Relaxed structures from a DFT study of the etch step (*Cl)2(*O)2AlCl → the surface without it + AlCl3(g) (AlCl3 leaving; once the site has reacted with 3 HCl) on bare α-Al2O3(1-102)

They can include metastable forms, forms that only their symmetry keeps from distorting, and reference structures, such as a clean host or a free molecule. Many lattices were held, and may come from another functional. Learned potentials proposed many of the starting structures, and made any amorphous part.

A slab (60 Al, 3 Cl, 3 H and 90 O atoms), relaxed in r2SCAN+rVV10 with the first 50 atoms held:
156
Lattice="10.7983 0 0 0.6738 11.2722 0 0 0 27.5" pbc="T T F"
O 1.942 0.214 6
O 6.597 0.615 6
O 8.556 2.468 6
O 2.412 2.869 6
O 4.371 4.723 6
O 9.026 5.123 6
O 10.985 6.977 6
O 4.841 7.378 6
O 6.8 9.231 6
O 0.657 9.632 6
Al 8.32 0.701 6.405
Al 1.066 1.7 6.405
Al 4.136 2.955 6.405
Al 7.68 3.955 6.405
Al 10.75 5.21 6.405
Al 3.495 6.209 6.405
Al 6.565 7.464 6.405
Al 10.109 8.464 6.405
Al 2.38 9.719 6.405
Al 5.924 10.718 6.405
O 10.227 0.906 6.92
O 4.373 1.151 6.92
O 6.042 3.16 6.92
O 10.987 3.405 6.92
O 1.858 5.415 6.92
O 6.802 5.66 6.92
O 8.472 7.669 6.92
O 2.617 7.914 6.92
O 4.287 9.924 6.92
O 9.231 10.169 6.92
Al 2.884 0.315 7.686
Al 6.163 1.457 7.686
Al 9.498 2.569 7.686
Al 1.979 3.712 7.686
Al 5.314 4.824 7.686
Al 8.592 5.966 7.686
Al 1.129 7.078 7.686
Al 4.408 8.221 7.686
Al 7.743 9.333 7.686
Al 11.021 10.475 7.686
O 7.975 1.323 8.135
O 1.775 1.754 8.135
O 3.791 3.577 8.135
O 8.389 4.008 8.135
O 10.404 5.831 8.135
O 4.204 6.263 8.135
O 6.22 8.086 8.135
O 10.818 8.517 8.135
O 2.035 10.34 8.135
O 6.633 10.772 8.135
O 5.486 1.728 9.411
O 10.089 2.152 9.417
O 1.303 3.974 9.41
O 5.914 4.406 9.412
O 7.92 6.234 9.411
O 1.727 6.658 9.41
O 3.732 8.49 9.408
O 8.337 8.918 9.412
O 10.339 10.741 9.413
O 4.146 11.173 9.405
Al 8.598 0.931 9.807
Al 1.104 2.056 9.804
Al 4.399 3.18 9.804
Al 7.731 4.298 9.808
Al 11.031 5.428 9.802
Al 3.536 6.557 9.805
Al 6.839 7.693 9.798
Al 10.153 8.821 9.802
Al 2.654 9.95 9.807
Al 5.944 11.076 9.793
O 7.088 0.104 10.505
O 1.221 0.343 10.475
O 2.91 2.351 10.507
O 7.847 2.595 10.518
O 9.531 4.597 10.498
O 3.662 4.845 10.508
O 5.344 6.862 10.482
O 10.28 7.107 10.491
O 1.152 9.115 10.497
O 6.093 9.371 10.499
Al 2.992 0.642 11.212
Al 6.348 1.76 11.186
Al 9.679 2.894 11.21
Al 2.157 3.999 11.219
Al 5.489 5.162 11.161
Al 8.788 6.274 11.175
Al 1.292 7.403 11.177
Al 4.584 8.544 11.182
Al 7.893 9.666 11.178
Al 11.223 10.787 11.203
O 4.825 0.561 11.559
O 9.451 0.965 11.586
O 0.682 2.79 11.595
O 5.279 3.224 11.577
O 7.294 5.055 11.576
O 1.094 5.47 11.576
O 3.101 7.311 11.566
O 7.704 7.737 11.571
O 9.7 9.562 11.577
O 3.52 9.996 11.58
O 4.808 5.463 12.829
O 9.407 5.868 12.847
O 0.622 7.691 12.835
O 5.225 8.103 12.84
O 2.333 0.903 12.859
O 6.915 1.323 12.904
O 9.003 3.166 12.884
O 2.776 3.602 12.92
O 7.21 9.978 12.861
O 1.017 10.385 12.878
Al 5.323 0.086 13.23
Al 4.582 3.589 13.249
Al 8.796 1.278 13.303
Al 7.944 4.628 13.295
Al 0.425 5.719 13.305
Al 3.696 6.913 13.287
Al 7.018 7.968 13.279
Al 10.333 9.107 13.26
Al 1.351 2.321 13.362
Al 2.931 10.398 13.39
O 6.42 3.843 14.019
O 2.219 6.084 14.028
O 8.819 8.299 14.025
O 10.585 1.518 14.088
O 4.793 1.851 14.068
O 0.566 4.022 14.094
O 7.17 6.306 14.069
O 2.963 8.582 14.085
O 4.684 10.465 14.058
O 9.525 10.826 14.078
Al 6.642 2.115 14.521
Al 7.984 9.929 14.521
H 3.992 1.809 14.643
Al 5.542 5.518 14.561
Al 9.07 6.49 14.582
Al 1.337 7.767 14.563
Al 4.872 8.742 14.571
Al 11.371 10.982 14.568
Al 9.747 3.218 14.742
Al 2.441 4.359 14.68
O 4.218 4.319 14.939
O 8.31 2.058 14.982
O 8.825 4.73 14.986
O 10.79 6.586 14.964
O 4.648 6.984 14.977
O 6.616 8.849 15.005
O 11.186 9.218 14.967
O 6.388 0.205 15.123
O 2.264 11.003 15.134
O 2.226 2.495 15.154
H 2.024 0.586 15.269
H 6.358 11.226 15.738
Al 1.793 2.677 16.827
Cl 10.424 2.519 17.019
Cl 2.054 4.843 17.018
Cl 2.875 1.48 18.165
